Calculations on Al₃O₃N (R3̄m) with r²SCAN yield an Al c-axis RMS displacement at 298 K of 0.054 Å, a root-mean-square displacement of aluminum perpendicular to the c axis at 298 K of 0.056 Å, an O c-axis RMS displacement at 298 K of 0.060 Å, a root-mean-square displacement of oxygen perpendicular to the c axis at 298 K of 0.058 Å, a N c-axis RMS displacement at 298 K of 0.052 Å and a root-mean-square displacement of nitrogen perpendicular to the c axis at 298 K of 0.057 Å.

With r²SCAN, we obtain for BaLaGaO₄ (P2₁2₁2₁) a longitudinal e_max of 0.01 C/m2, a max. longitudinal piezo coefficient d of 0.3 pC/N, a highest shear-mode piezoelectric charge coefficient of 2.6 pC/N, an absolute hydrostatic piezoelectric constant d_h of 0.0 pC/N, a longitudinal g_max of 1.5 mV m/N and a max. coupling kt² of 0.0 %.

Calculations on MgInRhO₄ (P4₁22) (evaluated at temperature T = 300 K) with r²SCAN yield a κ_L of 24 W/(m·K), a lattice thermal conductivity without isotope scattering of 24 W/(m·K), a lattice thermal conductivity at a crystallite size of 100 nm of 9.3 W/(m·K), a lattice heat diffusivity of 9.0 mm²/s, a volumetric heat capacity at constant volume of 2.66 MJ/(m³ K) and an anharmonic linewidth/frequency (heat-capacity-weighted, %) of 0.70.

Calculations on KCu(CO3)F (Pmc21) with r²SCAN yield a specific heat at constant volume at 298 K of 0.683 kJ/(kg K).

With HSE06 with spin–orbit coupling, we obtain for hole carriers in Sr₂V₂O₇ (C2/m) a maximum S²σ/τ at 300 K of 8.4 ×10¹⁰ W/(m K² s), a maximum S²σ/τ at 600 K of 15 ×10¹⁰ W/(m K² s) and a maximum S²σ/τ at 900 K of 15 ×10¹⁰ W/(m K² s).

With r2SCAN+U, we obtain for Ni2Ge3O8 (C2/m) (at 600 K) a frequency below which phonons contribute 50% of κ_L in 100 nm grains of 92 cm-1 and a frequency below which phonons contribute 90% of κ_L in 100 nm grains of 273 cm-1.

With HSE06, we obtain for hole carriers in Bi₇Ta₃O₁₈ (C2/m) a thermoelectric power at 900 K and a carrier density of 1e+18 cm⁻³ of 690 uV/K, a thermoelectric power at 900 K and a carrier density of 1e+19 cm⁻³ of 491 uV/K, a thermoelectric power at 900 K and a carrier density of 1e+20 cm⁻³ of 293 uV/K and a thermoelectric power at 900 K and a carrier density of 1e+21 cm⁻³ of 97 uV/K.

Calculations on MgZn₂P₂ (P3̄m1) (evaluated at temperature T = 300 K) with r²SCAN yield an intragranular κ_lat along the a axis (grain size 100 nm) of 2.8 W/(m·K), a b-axis lattice thermal conductivity of a single 100 nm grain of 2.8 W/(m·K) and a lattice thermal conductivity κ_L of an individual 100 nm crystallite along the c axis of 1.8 W/(m·K).

Calculations on Ag2Al2SeS3 (C2) (at 300 K) with r²SCAN yield an intragranular κ_lat along the a axis (grain size 100 nm) of 0.78 W/(m·K), a b-axis lattice thermal conductivity of a single 100 nm grain of 0.69 W/(m·K) and a lattice thermal conductivity κ_L of an individual 100 nm crystallite along the c axis of 0.76 W/(m·K).

Calculations on KNaNbOF5 (P4/nmm) with r²SCAN yield a clamped-ion dielectric permittivity ε(∞) of 2.04, an ionic contribution to the dielectric constant of 3.35, an index of refraction (n) of 1.43, a birefringence magnitude of 0.052, a sub-bandgap reflectance of 0.031 and an electronic polarizability α_e of 9.16 Å³ per formula unit.

Calculations on hole carriers in ullmannite-type BiIrTe with HSE06 with spin–orbit coupling yield a thermoelectric power at 300 K and a carrier density of 1e+18 cm⁻³ of 497 uV/K, a thermoelectric power at 300 K and a carrier density of 1e+19 cm⁻³ of 301 uV/K, a thermoelectric power at 300 K and a carrier density of 1e+20 cm⁻³ of 129 uV/K and a thermoelectric power at 300 K and a carrier density of 1e+21 cm⁻³ of 44 uV/K.

Calculations on hole carriers in YZnInSe₃ (Cmcm) with HSE06 with spin–orbit coupling yield a thermoelectric power at 600 K and a carrier density of 1e+18 cm⁻³ of 582 uV/K, a thermoelectric power at 600 K and a carrier density of 1e+19 cm⁻³ of 384 uV/K, a thermoelectric power at 600 K and a carrier density of 1e+20 cm⁻³ of 194 uV/K and a thermoelectric power at 600 K and a carrier density of 1e+21 cm⁻³ of 48 uV/K.